Crystal  System  Functional  Remark  Result
AlH2Cl(ads) → AlH2(ads) + Cl(ads) on Al3Sc(111) with mixed Al/Sc termination  -  rev-vdW-DF2  this method puts whole depositions too far uphill  reaction energy with each species adsorbed separately -0.33 eV
the reaction CH3CO* → CH2CO* + H* on Mo(110)  -  RPBE//rev-vdW-DF2  not checked against measurements  reaction energy with each species adsorbed separately -0.11 eV
reaction O2* → 2 O* on Ru(0001) precovered with 1.3 dmbd per nm²  1.59 nm² cell, dmbd: 2,3-dimethylbutadiene  rev-vdW-DF2  not checked against measurements; an adsorbed state may be short-lived  reaction energy with each species adsorbed separately -3.92 eV
amorphous SiO2 with 4.1 F per nm²  etch step (*O)SiF3 + HF(g) + NH3(g) → *OH + NH3(g) + SiF4(g) (HF breaking the last Si-O back bond, with NH3 as the proton's relay; once the site has reacted with 1 HF), at the Si that starts bonded to F at 1.56, F at 1.57, F at 1.57 and O at 1.61 Å, whose 1.61 Å bond breaks, 1.45 nm² cell  rev-vdW-DF2//r²SCAN+rVV10  not checked against measurements; one patch of a glass that a learned potential made; one site of one small amorphous model; the surface is metastable, as it has a lower form  reaction energy ΔEr (free reactants → free products) -0.24 eV; reaction energy ΔE at the most favourable site found (isolated reactants to isolated products) -0.30 eV; ΔE (separated reactants → adsorbed products) -1.28 eV; energy to remove the two co-adsorbed product molecules to the gas phase 1.04 eV
splitting of surface-bound BN into adsorbed boron and nitrogen atoms on Co/Si-terminated CoSi(100)  -  RPBE//rev-vdW-DF2  not checked against measurements  reaction energy with each species adsorbed separately 1.48 eV
Ti(NH3)Br3(ads) → Ti(NH2)Br3(ads) + H(ads) on TiN(100) with mixed N/Ti termination  -  rev-vdW-DF2  this method puts whole depositions too far uphill  reaction energy with each species adsorbed separately -0.56 eV